{"formula": "orthorhombic KBaNbO4", "sg": "Cmc21, orthorhombic", "xc": "r²SCAN", "ε_elec from r2SCAN": 4.07}
{"formula": "cubic Ba2Sr2Ti3GeO12", "sg": "Pn-3m, cubic", "xc": "r²SCAN", "ε_elec from r2SCAN": 5.34}